Computed values

Formula; Case; Functional; Remark; Result
a-InGaZnO4 (cooling rate 270 K/ps); "In atom (bonded to 6 O; 3.53 Å from the defect) at interstitial H (charge -1; as H on metal; nearest metals Ga at 1.6 Å, Ga at 2.2 Å, In at 2.2 Å, Ga at 2.8 Å and Zn at 3.0 Å)"; r2SCAN meta-GGA; "such values missed their lab check, which had only other elements; a learned potential made the glass; usually not the lowest form at this charge"; "¹¹⁵In NQCC (C_Q) 229 MHz; electric-field-gradient (EFG) asymmetry η 0.67"
amorphous HfO2 with 6.7 OH per nm²; "reaction O-H* + Hf(MeCp)2Me(OMe) → O-Hf(MeCp)2Me* + MeOH (Hf(MeCp)2Me(OMe) = methoxo(methyl)bis(methylcyclopentadienyl)hafnium) at a full inhibitor layer of trimethoxy(propyl)silane (bound by Si(nPr)(OMe)3 + H* → SiC5H13O2* + CH4O; 2.5 per nm²), less one molecule per cell,, 1.19 nm² cell, gas at 10 Pa"; transition-state theory on optB88-vdW//r2SCAN+rVV10; "not checked against measurements; from a constrained structure, not a true saddle; one patch of a glass that a learned potential made; the products lie above the transition state; the separated products may be too high; with estimated vibrations"; "log10 of the site-normalised net rate (s⁻¹) at 150 °C, parallel reactions not considered -9.4; log10 of the site-normalised net rate (s⁻¹) at 250 °C, parallel reactions not considered -7.9; log10 of the site-normalised net rate (s⁻¹) at 350 °C, parallel reactions not considered -7.3"